Q: What does DFT (r2SCAN) give for Li on In's site in InAl7N8 (space group Cm) (an ordered alloy) (remark: this charge state isn't settled)?
A: The shortest Li–N bond length, q = +3 is 1.77 angstrom, the off-center displacement of Li (charge state +3) is 1.03 angstrom, the shortest Li–N bond length, q = -1 is 1.93 angstrom, the off-center displacement of Li (charge state -1) is 0.20 angstrom, the shortest Li–N bond length, q = -2 is 1.99 angstrom and the off-center displacement of Li (charge state -2) is 0.02 angstrom.